Relaxed structures from a DFT study of CHCHCCCHCHCCH adsorbed on Rh(100)

They can include metastable forms and reference structures, such as a clean host or a free molecule. Learned potentials proposed many of the starting structures, and made any amorphous part.

A slab (C8H5Rh80), relaxed in rev-vdW-DF2 with the first 48 atoms held:
93
Lattice="10.7803 0 0 0 10.7803 0 0 0 25" pbc="T T F"
Rh 0 0 6
Rh 2.695 0 6
Rh 5.39 0 6
Rh 8.085 0 6
Rh 0 2.695 6
Rh 2.695 2.695 6
Rh 5.39 2.695 6
Rh 8.085 2.695 6
Rh 0 5.39 6
Rh 2.695 5.39 6
Rh 5.39 5.39 6
Rh 8.085 5.39 6
Rh 0 8.085 6
Rh 2.695 8.085 6
Rh 5.39 8.085 6
Rh 8.085 8.085 6
Rh 1.347 1.347 7.906
Rh 4.043 1.347 7.906
Rh 6.738 1.347 7.906
Rh 9.433 1.347 7.906
Rh 1.347 4.043 7.906
Rh 4.043 4.043 7.906
Rh 6.738 4.043 7.906
Rh 9.433 4.043 7.906
Rh 1.347 6.738 7.906
Rh 4.043 6.738 7.906
Rh 6.738 6.738 7.906
Rh 9.433 6.738 7.906
Rh 1.347 9.433 7.906
Rh 4.043 9.433 7.906
Rh 6.738 9.433 7.906
Rh 9.433 9.433 7.906
Rh 0 0 9.811
Rh 2.695 0 9.811
Rh 5.39 0 9.811
Rh 8.085 0 9.811
Rh 0 2.695 9.811
Rh 2.695 2.695 9.811
Rh 5.39 2.695 9.811
Rh 8.085 2.695 9.811
Rh 0 5.39 9.811
Rh 2.695 5.39 9.811
Rh 5.39 5.39 9.811
Rh 8.085 5.39 9.811
Rh 0 8.085 9.811
Rh 2.695 8.085 9.811
Rh 5.39 8.085 9.811
Rh 8.085 8.085 9.811
Rh 1.359 1.348 11.736
Rh 6.722 1.342 11.717
Rh 9.453 1.331 11.702
Rh 4.047 1.355 11.737
Rh 1.357 4.034 11.738
Rh 6.734 4.042 11.732
Rh 9.433 4.03 11.706
Rh 1.349 6.741 11.722
Rh 4.037 6.74 11.735
Rh 6.727 6.744 11.732
Rh 9.42 6.74 11.727
Rh 1.347 9.433 11.745
Rh 4.054 9.44 11.727
Rh 6.737 9.431 11.741
Rh 9.439 9.429 11.734
Rh 4.051 4.043 11.751
Rh 8.13 2.597 13.545
Rh 8.091 10.769 13.54
Rh 0.003 0.025 13.554
Rh 2.709 0.014 13.552
Rh 5.388 0.024 13.557
Rh 2.72 2.678 13.564
Rh 10.776 2.706 13.642
Rh 2.663 5.383 13.635
Rh 5.391 5.381 13.625
Rh 10.735 5.39 13.623
Rh 8.064 5.468 13.619
Rh 0.032 8.074 13.64
Rh 2.683 8.077 13.626
Rh 5.374 8.091 13.554
Rh 8.094 8.106 13.55
Rh 5.468 2.743 13.696
C 8.597 3.933 14.946
C 6.063 4.098 15.141
C 10.022 4.074 15.079
C 1.261 5.938 15.107
C 1.392 7.359 15.065
C 7.414 4.484 15.541
H 5.309 4.188 15.944
H 1.429 7.939 16.005
C 0.062 4.18 16.274
C 1.08 5.096 16.281
H 7.509 5.122 16.435
H 10.612 3.57 17.153
H 1.704 5.252 17.167

A slab (C8H5Rh80), relaxed in rev-vdW-DF2 with the first 48 atoms held:
93
Lattice="10.7803 0 0 0 10.7803 0 0 0 25" pbc="T T F"
Rh 0 0 6
Rh 2.695 0 6
Rh 5.39 0 6
Rh 8.085 0 6
Rh 0 2.695 6
Rh 2.695 2.695 6
Rh 5.39 2.695 6
Rh 8.085 2.695 6
Rh 0 5.39 6
Rh 2.695 5.39 6
Rh 5.39 5.39 6
Rh 8.085 5.39 6
Rh 0 8.085 6
Rh 2.695 8.085 6
Rh 5.39 8.085 6
Rh 8.085 8.085 6
Rh 1.347 1.347 7.906
Rh 4.043 1.347 7.906
Rh 6.738 1.347 7.906
Rh 9.433 1.347 7.906
Rh 1.347 4.043 7.906
Rh 4.043 4.043 7.906
Rh 6.738 4.043 7.906
Rh 9.433 4.043 7.906
Rh 1.347 6.738 7.906
Rh 4.043 6.738 7.906
Rh 6.738 6.738 7.906
Rh 9.433 6.738 7.906
Rh 1.347 9.433 7.906
Rh 4.043 9.433 7.906
Rh 6.738 9.433 7.906
Rh 9.433 9.433 7.906
Rh 0 0 9.811
Rh 2.695 0 9.811
Rh 5.39 0 9.811
Rh 8.085 0 9.811
Rh 0 2.695 9.811
Rh 2.695 2.695 9.811
Rh 5.39 2.695 9.811
Rh 8.085 2.695 9.811
Rh 0 5.39 9.811
Rh 2.695 5.39 9.811
Rh 5.39 5.39 9.811
Rh 8.085 5.39 9.811
Rh 0 8.085 9.811
Rh 2.695 8.085 9.811
Rh 5.39 8.085 9.811
Rh 8.085 8.085 9.811
Rh 1.339 1.347 11.731
Rh 4.043 1.34 11.736
Rh 6.743 1.346 11.739
Rh 9.428 1.344 11.733
Rh 1.348 4.05 11.723
Rh 4.038 4.038 11.733
Rh 9.422 4.043 11.742
Rh 6.734 4.05 11.739
Rh 1.349 6.734 11.724
Rh 4.041 6.733 11.722
Rh 6.732 6.74 11.726
Rh 9.436 6.732 11.724
Rh 1.357 9.435 11.727
Rh 4.051 9.421 11.744
Rh 6.733 9.442 11.726
Rh 9.447 9.447 11.712
Rh 2.687 2.699 13.548
Rh 5.389 2.692 13.545
Rh 2.683 5.385 13.547
Rh 0.036 8.074 13.535
Rh 2.678 -0.001 13.551
Rh 5.36 0.029 13.554
Rh 10.771 0.003 13.634
Rh 8.1 2.684 13.631
Rh 10.761 2.707 13.618
Rh 5.373 5.39 13.622
Rh 10.771 5.395 13.551
Rh 2.69 8.08 13.55
Rh 8.209 8.064 13.559
Rh 8.037 5.433 13.661
Rh 5.332 8.115 13.672
Rh 8.028 10.765 13.741
C 6.797 8.314 15.034
C 9.434 0.641 15.114
C 9.451 2.063 15.068
C 6.685 5.803 15.163
C 7.713 9.357 15.23
C 6.24 7.117 15.584
H 6.616 5.012 15.929
H 9.458 2.655 16.001
C 9.475 10.584 16.299
C 8.587 9.548 16.364
H 5.587 7.184 16.465
H 10.17 0.036 17.112
H 8.516 8.888 17.235

A slab (C8H5Rh80), relaxed in rev-vdW-DF2 with the first 48 atoms held:
93
Lattice="10.7803 0 0 0 10.7803 0 0 0 25" pbc="T T F"
Rh 0 0 6
Rh 2.695 0 6
Rh 5.39 0 6
Rh 8.085 0 6
Rh 0 2.695 6
Rh 2.695 2.695 6
Rh 5.39 2.695 6
Rh 8.085 2.695 6
Rh 0 5.39 6
Rh 2.695 5.39 6
Rh 5.39 5.39 6
Rh 8.085 5.39 6
Rh 0 8.085 6
Rh 2.695 8.085 6
Rh 5.39 8.085 6
Rh 8.085 8.085 6
Rh 1.347 1.347 7.906
Rh 4.043 1.347 7.906
Rh 6.738 1.347 7.906
Rh 9.433 1.347 7.906
Rh 1.347 4.043 7.906
Rh 4.043 4.043 7.906
Rh 6.738 4.043 7.906
Rh 9.433 4.043 7.906
Rh 1.347 6.738 7.906
Rh 4.043 6.738 7.906
Rh 6.738 6.738 7.906
Rh 9.433 6.738 7.906
Rh 1.347 9.433 7.906
Rh 4.043 9.433 7.906
Rh 6.738 9.433 7.906
Rh 9.433 9.433 7.906
Rh 0 0 9.811
Rh 2.695 0 9.811
Rh 5.39 0 9.811
Rh 8.085 0 9.811
Rh 0 2.695 9.811
Rh 2.695 2.695 9.811
Rh 5.39 2.695 9.811
Rh 8.085 2.695 9.811
Rh 0 5.39 9.811
Rh 2.695 5.39 9.811
Rh 5.39 5.39 9.811
Rh 8.085 5.39 9.811
Rh 0 8.085 9.811
Rh 2.695 8.085 9.811
Rh 5.39 8.085 9.811
Rh 8.085 8.085 9.811
Rh 1.352 1.33 11.7
Rh 4.054 1.343 11.729
Rh 6.741 1.347 11.729
Rh 9.42 1.348 11.72
Rh 4.048 4.046 11.732
Rh 1.355 4.056 11.699
Rh 9.424 4.058 11.742
Rh 1.337 6.744 11.722
Rh 4.035 6.74 11.73
Rh 6.737 6.73 11.727
Rh 9.443 6.731 11.746
Rh 1.337 9.441 11.734
Rh 4.04 9.441 11.738
Rh 6.725 9.437 11.732
Rh 9.428 9.437 11.743
Rh 6.744 4.025 11.763
Rh 0.13 2.631 13.531
Rh 2.687 8.125 13.544
Rh 5.393 8.072 13.55
Rh 8.07 8.075 13.544
Rh 2.672 0.005 13.552
Rh 5.39 0.005 13.554
Rh 8.068 0.011 13.626
Rh 2.704 2.652 13.578
Rh 5.375 2.715 13.649
Rh 8.049 5.427 13.559
Rh 2.654 5.513 13.629
Rh 10.777 8.096 13.557
Rh 10.728 0.033 13.669
Rh 8.062 2.727 13.714
Rh 5.353 5.356 13.659
Rh 10.751 5.457 13.72
C 3.1 4.007 15.001
C 4.537 4.003 15.047
C 9.584 2.956 15.063
C 10.607 3.894 15.091
C 9.371 0.451 15.166
C 8.979 1.781 15.605
C 2.164 4.857 15.687
C 0.706 4.79 15.754
H 9.283 10.441 15.932
H 5.06 4.02 16.021
H 2.595 5.576 16.396
H 8.339 1.864 16.495
H 0.267 5.415 16.541

A slab (C8H5Rh80), relaxed in rev-vdW-DF2 with the first 48 atoms held:
93
Lattice="10.7803 0 0 0 10.7803 0 0 0 25" pbc="T T F"
Rh 0 0 6
Rh 2.695 0 6
Rh 5.39 0 6
Rh 8.085 0 6
Rh 0 2.695 6
Rh 2.695 2.695 6
Rh 5.39 2.695 6
Rh 8.085 2.695 6
Rh 0 5.39 6
Rh 2.695 5.39 6
Rh 5.39 5.39 6
Rh 8.085 5.39 6
Rh 0 8.085 6
Rh 2.695 8.085 6
Rh 5.39 8.085 6
Rh 8.085 8.085 6
Rh 1.347 1.347 7.906
Rh 4.043 1.347 7.906
Rh 6.738 1.347 7.906
Rh 9.433 1.347 7.906
Rh 1.347 4.043 7.906
Rh 4.043 4.043 7.906
Rh 6.738 4.043 7.906
Rh 9.433 4.043 7.906
Rh 1.347 6.738 7.906
Rh 4.043 6.738 7.906
Rh 6.738 6.738 7.906
Rh 9.433 6.738 7.906
Rh 1.347 9.433 7.906
Rh 4.043 9.433 7.906
Rh 6.738 9.433 7.906
Rh 9.433 9.433 7.906
Rh 0 0 9.811
Rh 2.695 0 9.811
Rh 5.39 0 9.811
Rh 8.085 0 9.811
Rh 0 2.695 9.811
Rh 2.695 2.695 9.811
Rh 5.39 2.695 9.811
Rh 8.085 2.695 9.811
Rh 0 5.39 9.811
Rh 2.695 5.39 9.811
Rh 5.39 5.39 9.811
Rh 8.085 5.39 9.811
Rh 0 8.085 9.811
Rh 2.695 8.085 9.811
Rh 5.39 8.085 9.811
Rh 8.085 8.085 9.811
Rh 6.733 1.338 11.729
Rh 9.42 1.347 11.736
Rh 1.331 1.357 11.736
Rh 4.045 1.356 11.739
Rh 1.345 4.043 11.736
Rh 4.046 4.047 11.732
Rh 6.743 4.045 11.732
Rh 9.439 4.051 11.728
Rh 1.348 6.741 11.736
Rh 4.038 6.738 11.731
Rh 6.741 6.729 11.728
Rh 9.445 6.747 11.72
Rh 1.348 9.445 11.731
Rh 4.052 9.427 11.719
Rh 6.737 9.418 11.724
Rh 9.44 9.434 11.727
Rh 2.705 5.398 13.548
Rh 2.703 8.096 13.547
Rh 5.388 8.073 13.55
Rh 8.086 8.071 13.548
Rh 8.073 10.722 13.544
Rh 5.393 10.766 13.547
Rh -0.001 0.022 13.646
Rh 2.706 0.017 13.615
Rh 8.047 2.547 13.624
Rh 2.672 2.686 13.618
Rh 5.38 2.697 13.624
Rh 0.022 5.432 13.552
Rh 5.413 5.386 13.636
Rh 8.135 5.432 13.62
Rh 0.001 8.11 13.551
Rh 10.766 2.769 13.724
C 8.266 4.012 15.047
C 2.08 1.332 15.058
C 0.659 1.368 15.11
C 9.412 3.154 15.23
C 5.713 4.093 15.161
C 6.985 3.587 15.574
H 4.897 4.032 15.899
H 2.676 1.325 15.988
C 10.648 1.403 16.322
C 9.653 2.338 16.394
H 6.99 2.891 16.427
H 0.11 0.738 17.156
H 9.068 2.48 17.308
